DFT results

CaRu<sub>2</sub>BGe<sub>2</sub> (P4/mmm) by PET-OMAD-S (machine-learned potential) → bulk modulus 140 GPa
SmScP<sub>2</sub> (R-3m) by MACE-MPA-0 (machine-learned potential) → bulk modulus 89 GPa
VCoGe (P6<sub>3</sub>mc) by PET-OMat-S (machine-learned potential) → bulk modulus 137 GPa
Mg<sub>2</sub>CuAlSe<sub>4</sub> (I-42m) by r2SCAN → bulk modulus 59 GPa
FeCo<sub>2</sub>Te<sub>4</sub> (C2/m) by PET-OMat-S (machine-learned potential) → bulk modulus 48 GPa
TlCuSe (P63/mmc) by r2SCAN → bulk modulus 48 GPa
YCrRh<sub>6</sub> (P4/mmm) by PBEsol → bulk modulus 223 GPa
YCoGe (P63/mmc) by PBEsol → bulk modulus 107 GPa
RuTi<sub>4</sub>Al<sub>5</sub> (P4/mmm) by HSE06 → bulk modulus 130 GPa
Cs<sub>2</sub>HfF<sub>4</sub>I<sub>2</sub> (I4/mmm) by r2SCAN → bulk modulus 12 GPa
Ti2Mn2Ir2AlGe (P-4m2) by PET-OMat-S (machine-learned potential) → bulk modulus 211 GPa
HfPdPb (F-43m) by HSE06 → bulk modulus 125 GPa